Task: estimate the HSE06 hybrid DFT result for the (11-20) SnAgLa3S7 surface (No. 173) (outermost layer a half layer of Ag2Sn2S2, subsurface 2 S, from the bulk band edges).
Answer: ionisation energy 6.1 eV

Q: What does r2SCAN meta-GGA give for the (111) Mn2Ba2As2O surface (No. 12) (outermost layer Mn, subsurface Ba, from the bulk band edges)?
A: The ionisation energy is 3.4 eV.

Q: What does r2SCAN meta-GGA give for the (01-12) Ca3GeN3 surface (No. 148) (outermost layer Ca, subsurface N, from the bulk band edges)?
A: The ionisation energy is 3.0 eV.

Task: estimate the HSE06 hybrid DFT result for the (10-12) Cr2CaBaO8 surface (No. 164) (outermost layer O, subsurface CrO3, from the bulk band edges).
Answer: ionisation energy 8.4 eV